{"compound": "TaFeRuGa", "space_group": "F-43m", "method": "r2SCAN shifted to the HSE06 gap", "linear absorption coefficient (direct transitions, 589 nm) [per μm]": 12, "maximum theoretical PV efficiency for a 0.5-micrometer-thick absorber (direct absorption only) [%]": 23.1}
{"compound": "monoclinic Na4MnN3", "space_group": "C2/c", "method": "r2SCAN", "ΔE_hull [meV per atom]": 0.0, "cohesion energy [eV per atom]": 3.03, "density [g/cc]": 2.62}
{"compound": "hexagonal Mg3Ru2ZnSn3", "space_group": "P-62m", "system": "99Ru Mössbauer parameters", "method": "r2SCAN", "Ru IS vs. Ru metal [mm/s]": -0.72, "e²qQ for Ru [mm/s]": 0.57, "main component V_zz of the EFG tensor at Ru [×10²¹ V/m²]": 7.39, "EFG asymmetry parameter η at the Ru site": 0.00}
{"compound": "orthorhombic CuAuSb2", "space_group": "Amm2", "method": "r2SCAN", "shear modulus G [GPa]": 21.1, "E [GPa]": 57.4, "Poisson ratio": 0.36, "density [g/cc]": 9.00, "bulk modulus [GPa]": 62.8, "universal anisotropy index A^U": 0.95}
{"compound": "monoclinic CsS2O4", "space_group": "P2_1/c", "method": "r2SCAN", "average Bader charge of Cs [e]": 0.93, "average Bader charge of S [e]": 2.26, "average Bader charge of O [e]": -1.36}
{"compound": "monoclinic IrIBr6", "space_group": "C2/m", "method": "r2SCAN+rVV10", "interband contribution to ε_2 at 0.5 eV": 7.1, "interband contribution to ε_2 at 0.75 eV": 4.3, "interband contribution to ε_2 at 1 eV": 3.4, "interband contribution to ε_2 at 1.25 eV": 4.4, "interband contribution to ε_2 at 1.5 eV": 2.4, "interband contribution to ε_2 at 2 eV": 4.6}
{"compound": "triclinic RbAg2FeF8", "space_group": "P-1", "method": "r2SCAN+U shifted to the HSE06 gap", "real part of the refractive index at 589 nm with the electric field 51° off the a axis": 1.56, "real part of the refractive index at 589 nm with the electric field 42° off the a axis": 1.77, "589 nm refractive index for polarization 43° off the c-axis": 1.85}
{"compound": "rhombohedral Pb3GeBr8", "space_group": "R-3m", "method": "r2SCAN+rVV10", "average atomic basin volume of lead from Bader analysis [Å³]": 24.9, "average atomic basin volume of germanium from Bader analysis [Å³]": 19.0, "average atomic basin volume of bromine from Bader analysis [Å³]": 38.2}
{"compound": "monoclinic WIr2Pt4", "space_group": "C2/m", "method": "r2SCAN", "remark": "metallic, and in good metals electrons carry most of the heat", "B/G": 2.31, "longitudinal wave velocity [km/s]": 4.75, "transverse elastic wave velocity v_t [km/s]": 2.49, "average sound velocity [km/s]": 2.78, "Debye characteristic temperature [K]": 336, "glass limit of κ_lat [W m⁻¹ K⁻¹]": 0.89}
{"compound": "monoclinic C6H6N2S", "space_group": "P2_1/c", "method": "r2SCAN+rVV10", "ΔE_hull [meV per atom]": 187, "cohesion energy [eV per atom]": 4.89, "density [g/cc]": 1.49}
{"compound": "monoclinic Y2Pd5Au5", "space_group": "C2/m", "method": "r2SCAN", "remark": "metallic, and in good metals electrons carry most of the heat", "electronic part of the thermal conductivity at room temperature derived from the electrical resistivity via the W–F law [W m⁻¹ K⁻¹]": 60, "B/G": 3.46, "longitudinal wave velocity [km/s]": 3.80, "transverse elastic wave velocity v_t [km/s]": 1.74, "average sound velocity [km/s]": 1.96, "Debye characteristic temperature [K]": 224, "glass limit of κ_lat [W m⁻¹ K⁻¹]": 0.60}
{"compound": "tetragonal Sr9Tl4H", "space_group": "I4/m", "method": "r2SCAN", "reflectivity (450 nm) [%]": 46, "reflectivity (550 nm) [%]": 50, "reflectivity (633 nm) [%]": 53, "reflectivity (650 nm) [%]": 54}